First-principles data

LuAuO2 [P63/mmc] was studied in r²SCAN, where its conduction-band effective mass equals 0.61 m_e.